Simulation summary

Task: estimate the PET-OMAD-S (machine-learned potential) result for intermetallic Zn2Al (C2/m) (remark: doubtful: it relaxed to a cell whose proportions differ from the given one's by over 8%).
Answer: lowest ω_opt(Γ) (< 0 if imaginary) 62.80 cm-1

Task: estimate the HSE06 result for Ga4CdP4Se (R3m).
Answer: electron effective mass 0.14 mₑ